First-principles data

Formula & Symmetry & System & Method & Remark & Magnetic moment [μB/atom] \\
\hline
cubic Fe2Rh6B & Fm-3m, No. 225 & (111) surface plane, slab thickness = 4.5 Å & PBEsol & - & 0.98 \\
orthorhombic WRh2Co & Ama2, No. 40 & (010) surface plane, slab thickness = 9.2 Å & HSE06 & doubtful & 0.43 \\
rhombohedral Co3NiCu3 & R3m, No. 160 & (11-20) surface plane, slab thickness = 6.2 Å & r2SCAN & - & 0.92 \\
YFe2GeP & I4mm & (100) surface, 7.7 Å film & SOGGA & doubtful & 0.07 \\
CaIrFeGe2 & I-4m2 & (100) surface, 4.1 Å film & r2SCAN & - & 0.55 \\
VIr8 & - & slab cut parallel to the (110) plane, ~11 Å slab cut parallel to {100} of the cubic parent structure, with Co occupying the outermost Ir sites & SOGGA & - & 0.51 \\
hexagonal Fe6AlGaSi4 & P6/mmm, No. 191 & - & HISS & - & 1.05 \\
monoclinic Hf2VS4Se2 & C2/m, No. 12 & two-dimensional crystal, 2-layer & r2SCAN+rVV10 & - & 0.11 \\